First-principles data

* KBrCl2 (space group #166), sheared by +4.5% between the [1-100] and [0001] axes: r²SCAN average nearest-neighbour interatomic distance 2.599 Å, shortest bond length from Cl to its first coordination sphere 2.411 Å, longest Cl–X distance (X = first-shell neighbor) 2.411 Å
* ilmenite-type ZnGeO3 (space group R-3), -2.4% biaxial strain in the (0001) plane: r²SCAN calculated band-gap energy 3.51 eV
* LiSnBr3 (space group #11): SevenNet-0 (machine-learned potential) average volume per atom 34.4 A^3/atom
* CaGeCl4 (space group #12): RS-DDH calculated lowest direct band-gap energy E_dir 5.077 eV
* Nb2PdSi2 (space group #71): WC density of electronic states g(E) within roughly 0.2 eV on either side of the Fermi level 0.341 states/eV per atom
* CdAl2SeTe3 (space group #1): HISS+SOC conduction-band effective mass 0.22 m₀
* In4NAs2Sb (space group #121), P = 0.5 GPa: r²SCAN lowest optical-branch frequency at the BZ center (negative for an imaginary mode) 53.33 cm-1
* ordered TiMoS2.5Te1.5 (space group #156), uniaxially strained by +2.25% along [1-100]: optB86b-vdW density of electronic states g(E) within roughly 0.4 eV on either side of the Fermi level 0.471 states/eV per atom
* Ba2InO4 (space group #139): SevenNet-0 (machine-learned potential) elastic modulus C44 34.62 GPa, Hill-averaged Poisson ratio 0.302, polycrystalline P-wave velocity 4.725 km s⁻¹, S-wave velocity of the polycrystalline material 2.514 km s⁻¹, elastic Debye temperature θD 320.6 K
* ordered Sr0.8Ca0.2Te (space group #139): PET-OMat-S (machine-learned potential) (remark: without LO-TO splitting) highest Γ-point phonon frequency 166 cm-1
* Sc2HfAlC (space group #123): HSE12s calculated band-gap energy 0.00 eV
* HfPt5 (space group #65): HSE12s calculated band-gap energy 0.00 eV